First-principles data

crystal; space group; case; method; remark; result
orthorhombic MgVO₃; Cmcm, no. 63; substitutional Sb impurity at the Mg site, Sb doping level: 12.5%; r2SCAN; -; "total magnetization of the cell 9 Bohr magnetons; largest on-site spin moment 1.335 Bohr magnetons"
hexagonal AuInSn; P6₃mc, no. 186; substitutional Zn impurity at the Au site, 1 out of 8; optB86b-vdW; -; electronic density of states near the Fermi level (within about 0.4 eV) 0.414 states/eV per atom
rhombohedral Sc₁₇GaB₃₆; R3̄m, no. 166; -; PBEsol; -; electronic density of states near the Fermi level (within about 0.4 eV) 0.279 states/eV per atom
Ag₂TcBr₆; -; substitutional Zn impurity at the Ag site in a sheet, 1 out of 8; HSE06; doubtful: the cells may differ in a second way, such as a distortion that only some of them made, so their differences needn't come from the stated change; ΔE_sub -2.21 eV
orthorhombic Ga₆NP₅; C222, no. 21; neutral interstitial O atom, 24-atom host supercell; r2SCAN; -; "computed largest energy gap near the Fermi level 1.218 eV; computed HOMO-LUMO energy gap ΔEHL 1.218 eV"
monoclinic Zn₂SnGeN₄; Pc, no. 7; -; r2SCAN; -; cell volume per atom 12.4 Å³ per atom
rhombohedral Ta₃Ti₂V₂C₇; R3̄m, no. 166; -; optB88-vdW; -; electronic density of states near the Fermi level (within about 0.4 eV) 0.367 states/eV per atom
rhombohedral Na₂LiTlCl₆; R3, no. 146; substitutional Ag impurity at the Na site (site 1 of 2), 1 out of 6; PBEsol; -; ΔE_sub 2.86 eV